diffusion of the Ir vacancy along the metastable form of the coincidence interface of IrAl(110) with O-terminated α-quartz SiO2(0001), 10:6 surface unit cells, twist angle 0°, in-plane strain in SiO$_2$ of 1.4% and -0.6%
functional: PBEsol
remark: the same calculation in r2SCAN missed its lab check; an idealized interface; the clean interface may be only metastable
energy change on moving the defect from bulk IrAl to the boundary (negative if energetically favourable): -0.91 eV

amorphous MoO$_3$ with 4.1 OH/nm² (model of the native oxide on Mo), reaction C2H5O* → C2H4 + OH* at a full inhibitor layer of ethanol (bound by EtOH + OH* → C2H5O* + H2O; 3.4 per nm²), 1.46 nm² supercell
functional: HSE06-D3(BJ)//r2SCAN+rVV10
remark: r2SCAN+rVV10 missed its lab check on layers' densities and losses; from a constrained structure, not a true saddle; one patch of a glass that a learned potential made
energy barrier to reaction: 1.62 eV

Pt on W's site in free-standing monolayer 2H-WSe2
functional: HSE06
equilibrium charge state at midgap: 0.00 e
most positive stable charge state: 1 e
most negative thermodynamically stable charge: -1 e

hydrogenated amorphous silicon nitride (SiN:H) with 20% H (modelled as Si44N62H26), reaction Si-N + H2O → Si-OH + H-N of one molecule with one Si-N bond, at one 1.71 Å bond picked as typical, with the attacked Si bonded to 4 N, and the leaving N to 3 Si at angles of 111° and 131° to the bond, at the transition state
functional: r2SCAN+rVV10
remark: the glass is a bond-switching model; other bonds change too; the attacked bond doesn't fully break
net Bader charge of the silicon atom under attack: 3.07 e
net Bader charge on the departing N: -2.20 e
q$_{Bader}$(O of the molecule): -1.42 e
Bader charge on the transferred H atom: 0.54 e

zinc-blende boron phosphide (F$\bar{4}$3m), ruthenium atom occupying a boron lattice site, net charge +1 per defect, number density 1 x 10^20/cm^3, scattering by free charge carriers excluded
functional: PBEsol (partly with r2SCAN force constants) + T-matrix and Boltzmann transport
remark: the same calculation in r2SCAN missed its lab check on dopants that give free carriers; from a small supercell, whose images affect the defect strongly
κ$_{lat}$ at room temperature with boundary scattering (L = 20 nm): 26.5 W/m-K
κ$_{lat}$ at room temperature with boundary scattering (L = 100 nm): 58.4 W/m-K
κ$_{lat}$ at room temperature with boundary scattering (L = 1000 nm): 94.3 W/m-K

neodymium- and tantalum-doped TiO$_2$ anatase (1 Nd and 1 Ta in place of titanium in 8 formula units), space group P1, fully optimized lattice, most stable atomic arrangement found, axes referred to ideal anatase with a ≤ b
functional: PBEsol
remark: the same calculation in PBEsol on the r2SCAN+rVV10 structure missed its lab check
optical dielectric constant along the a axis: 6.07
high-frequency relative permittivity ε$_∞$ in the b direction: 5.88
optical permittivity ε$_∞$ along c: 5.43

defect complex of an oxygen vacancy and an added nitrogen atom near the a-Al$_2$O$_3$/a-InGa$_3$Zn$_2$O$_8$ heterointerface, 4.9 angstroms inside the InGa$_3$Zn$_2$O$_8$ (amorphous) from interface 1
functional: HSE06
remark: one site in one model
total spin magnetization in charge state +2: 1 μ_B
minimum bond length at the N atom (N–O bond), charge state +2: 1.31 Å
intrinsic atomic orbital (IAO) partial charge of N in charge state +2: -0.32 e
max. Hirshfeld spin per atom (N, q = +2): 0.53 μ_B

alpha-quartz SiO2 (P3221), C on O's site next to interstitial Li, charge 0, C1 symmetry, local vibrational mode: the 2nd highest of 2 found about its light atoms, in a phonon gap
functional: RPBE at r2SCAN's lattice
remark: its lab check passed, but had no case like this; further local modes may be missing; may lie within the host's longitudinal optical band
harmonic wavenumber ν̃: 889 cm⁻¹

pair of neutral Ge and Au atoms in vacuum, lowest-energy electronic solution found, vs. two non-interacting atoms
functional: scalar-relativistic MP2
remark: not checked against measurements
V(r = 1.5 Å): 16.84 eV
V(r = 1.6 Å): 9.037 eV
V(r = 1.8 Å): 1.000 eV
V(r = 2 Å): -1.997 eV
V(r = 2.2 Å): -2.861 eV

tetragonal P42/nmc HfO$_2$ co-doped with La on 6.25% of cation sites and F on 3.12% of anion sites, zero external stress, random alloy modelled by one Hf$_{30}$La$_2$O$_{62}$F$_2$ SQS
functional: r²SCAN
remark: not checked against measurements; the tetragonal cell is distorted, and is tetragonal only on average
pseudocubic lattice parameter, shortest axis: 5.118 Å
median of the three pseudocubic lattice parameters: 5.121 Å
largest of the three pseudocubic cell lengths: 5.287 Å

an adlayer of atomic Al on Al-terminated γ-TiAl(110), 1.37 nm² cell
functional: rev-vdW-DF2
work function at a coverage of 0.7 per nm²: 4.38 eV
average QTAIM (Bader) charge per adsorbate at 0.7 nm⁻²: -0.16 e
work function at a coverage of 8.8 per nm²: 4.71 eV
average QTAIM (Bader) charge per adsorbate at 8.8 nm⁻²: -0.04 e
work function at a coverage of 11.0 per nm²: 4.32 eV
average QTAIM (Bader) charge per adsorbate at 11.0 nm⁻²: 0.04 e

atomic C overlayer on Si-terminated TiSi$_2$(111), Strukturbericht type C54, surface cell area 1.36 nm²
functional: RPBE//rev-vdW-DF2
remark: not checked against measurements; lies above a mixture of thinner and denser layers in rev-vdW-DF2
integral formation energy per adsorbate at 2.2 nm⁻², CH$_4$(g)/H$_2$(g) references: 1.98 eV

bare (0001) face of beta-Si$_3$N$_4$, C atom (in C2H5; bonded to 3 H and C) of reacted ZnEt2 (split into C2H5Zn (on N and Si) and C2H5 (on Si)), surface coverage 0.67 nm⁻²
functional: r2SCAN on r2SCAN+rVV10 geometries
remark: the surface is metastable, as it has a lower form; other products may be lower
net Bader charge of the carbon atom in the ground state: 0.00 e
C Bader charge (core-hole state, incl. hole charge): -1.10 e
Bader electrons gained by the adsorbate upon core-hole creation (overestimates the charge transfer): 0.15

pristine Ta(110), reaction BuSH → SBu* + H* (by S-H scission; BuSH = butanethiol), 1.23 nm² supercell, gas pressure 10 Pa
functional: transition-state theory on optB88-vdW//r2SCAN+rVV10
remark: r2SCAN+rVV10 missed its lab check on sticking probabilities; an upper limit; no saddle was found
log10 of net reaction events per site per second at 150 °C, disregarding competing reactions: 4.4
log10 of net reaction events per site per second at 250 °C, disregarding competing reactions: 4.4
log10 of net reaction events per site per second at 350 °C, disregarding competing reactions: 4.3
log10 of net reaction events per site per second at 450 °C, disregarding competing reactions: 4.3

aqueous conversion of [Zn(C2H8N2)2(H2O)2]²⁺ (octahedral, singlet, ligand bound by 4 amine N) to [Zn(C2H8N2)2(H2O)]²⁺ (trigonal bipyramidal, singlet, ligand bound by 4 amine N), balanced by liquid water; ligand, in any protonation state: ethylenediamine
functional: r2SCAN-D4/SMD//B3LYP-D4 with no outer waters
remark: not checked against measurements
Gibbs energy change under standard-state conditions at 25 °C: -2.3 kJ mol⁻¹

a-InGaZnO$_4$ model prepared by cooling at 3 K/ps, O atom (bonded to 2 In, 1 Ga and 1 Zn; 2.82 Å from the defect) at an O vacancy (charge 0; the missing O was bonded to 1 In and 2 Ga; nearest metals Ga at 1.5 Å, Ga at 1.7 Å, In at 2.4 Å, In at 3.2 Å and Ga at 3.6 Å)
functional: r²SCAN
remark: such values missed their lab check; a learned potential made the glass
¹⁷O QCC (C_Q): 1.99 MHz
electric-field-gradient (EFG) asymmetry η: 0.81